First-principles data

Q: What does DFT (PBEsol) give for a neutral scandium antisite on the aluminum site (Sc_{Al}) (12-fold site) in ScFeAl5 (space group P4/mmm) (28-atom cell, μ_i = μ_i(pure element))?
A: The defect formation energy is 1.19 eV.

Task: estimate the r2SCAN meta-GGA result for the neutral arsenic vacancy (V_{As}) (site 2 of 3) in InGa7P2As6 (space group Cmm2) (32-atom cell, μ_i = μ_i(pure element)).
Answer: defect formation energy 2.98 eV

Q: What does r2SCAN meta-GGA give for a neutral nitrogen interstitial (N_{i}) in Mg2Ni3Si Laves phase (24-atom cell, μ_i = μ_i(pure element))?
A: The defect formation energy is 1.11 eV.

Task: estimate the OFR2 result for the neutral selenium vacancy (V_{Se}) (3-fold site) in Tl2ZrSe3 (space group P21/m) (24-atom cell, μ_i = μ_i(pure element)) (remark: doubtful: it includes the strain energy of another functional's geometry).
Answer: defect formation energy 3.41 eV

Q: What does DFT-LDA give for a neutral Fe vacancy (site 1 of 2) in Fe3Al5 (space group P4/mmm) (32-atom cell, Al-rich) (remark: doubtful: it includes the strain energy of another functional's geometry)?
A: The defect formation energy is 0.87 eV.

Task: estimate the PET-OMat-S (machine-learned potential) result for a neutral Ga interstitial in Ni6ZnGa8 (space group R-3) (30-atom cell, from the pure elements).
Answer: defect formation energy 0.67 eV

Task: estimate the r2SCAN meta-GGA result for the neutral lead vacancy (V_{Pb}) (site 1 of 2) in MgPb3S4 (space group R-3m) (32-atom cell, μ_i = μ_i(pure element)).
Answer: defect formation energy 2.53 eV

Q: What does OFR2 give for a neutral native copper interstitial (Cu_{i}) in Zr3NiCu2Al3 (space group P31m) (27-atom cell, μ_i = μ_i(pure element)) (remark: doubtful: it includes the strain energy of another functional's geometry)?
A: The defect formation energy is 2.53 eV.

Task: estimate the DFT (PBEsol) result for the neutral potassium vacancy (V_{K}) (4-fold site) in K3TcC4N4O2 (space group P-1) (28-atom cell, μ_i = μ_i(pure element)).
Answer: defect formation energy 4.62 eV

Q: What does r2SCAN meta-GGA give for the neutral oxygen vacancy (V_{O}) (site 2 of 4) in ordered Mg0.625Zn0.375O (space group P2/m) (32-atom cell, μ_i = μ_i(pure element))?
A: The defect formation energy is 5.77 eV.

Q: What does PET-OMAD-S (machine-learned potential) give for a neutral Pd vacancy in Sr2Pd4Zn5 (space group Fmmm) (33-atom cell, from the pure elements)?
A: The defect formation energy is 1.61 eV.

Task: estimate the r²SCAN+SOC result for a neutral Ga vacancy (site 1 of 3) in In4Ga3AlAs8 (space group Pm) (32-atom cell, from the pure elements) (remark: doubtful: it includes the strain energy of another functional's geometry).
Answer: defect formation energy 3.66 eV

Q: What does HSE06 hybrid DFT give for a neutral hafnium antisite on the zirconium site (Hf_{Zr}) (site 2 of 3) in HfZr3NbN5 (space group I4mm) (50-atom cell, μ_i = μ_i(pure element)) (remark: doubtful: it includes the strain energy of another functional's geometry)?
A: The defect formation energy is 0.11 eV.

Q: What does DFT-LDA give for the neutral zinc vacancy (V_{Zn}) (site 6 of 6) in Zn3S2Se (space group Pm) (24-atom cell, μ_i = μ_i(pure element)) (remark: doubtful: it includes the strain energy of another functional's geometry)?
A: The defect formation energy is 3.92 eV.

Q: What does DFT (PBEsol) give for a neutral Cd vacancy (next to 4 Te) in MgCd4Se2Te3 (space group Cm) (30-atom cell, from the pure elements)?
A: The defect formation energy is 2.43 eV.

Q: What does HSE06 hybrid DFT give for a neutral O vacancy (site 3 of 4) in Rb4CuSi2O7 (space group P-1) (28-atom cell, from the pure elements)?
A: The defect formation energy is 5.55 eV.

Task: estimate the MACE-MPA-0 (machine-learned potential) result for a neutral palladium antisite on the zinc site (Pd_{Zn}) in Pd8Zn2P (space group P4/mmm) (44-atom cell, μ_i = μ_i(pure element)).
Answer: defect formation energy 1.17 eV

Task: estimate the r²SCAN+SOC result for the neutral cesium vacancy (V_{Cs}) in CsMg3CdAs3 (space group Pmm2) (32-atom cell, μ_i = μ_i(pure element)) (remark: doubtful: it includes the strain energy of another functional's geometry).
Answer: defect formation energy 3.20 eV

Task: estimate the BLYP result for the neutral barium vacancy (V_{Ba}) in BaCa2LaNi (space group P4/mmm) (30-atom cell, μ_i = μ_i(pure element)) (remark: doubtful: it includes the strain energy of another functional's geometry).
Answer: defect formation energy 0.83 eV

Q: What does HSE06 hybrid DFT give for a neutral indium antisite on the aluminum site (In_{Al}) (site 4 of 4) in In2Al4PSb5 (space group P1) (24-atom cell, μ_i = μ_i(pure element)) (remark: doubtful: it includes the strain energy of another functional's geometry)?
A: The defect formation energy is 0.32 eV.

Task: estimate the DFT (PBEsol) result for a neutral strontium antisite on the actinium site (Sr_{Ac}) in SrAc2S2H4 (space group I4/mmm) (45-atom cell, μ_i = μ_i(pure element)) (remark: doubtful).
Answer: defect formation energy 2.08 eV

Task: estimate the optPBE-vdW result for a neutral hydrogen interstitial (H_{i}) in Mn6Ga5 (space group P63/mmc) (44-atom cell, Ga-rich growth conditions) (remark: doubtful: it includes the strain energy of another functional's geometry).
Answer: defect formation energy 0.29 eV

Task: estimate the HSE06 hybrid DFT result for a neutral Mn vacancy in MnPdP (space group P-62m) (27-atom cell, from the pure elements) (remark: doubtful: it includes the strain energy of another functional's geometry).
Answer: defect formation energy -0.01 eV

Task: estimate the DFT (PBEsol) result for the neutral indium vacancy (V_{In}) (site 4 of 6) in In6AlP3As4 (space group Cm) (42-atom cell, μ_i = μ_i(pure element)).
Answer: defect formation energy 1.73 eV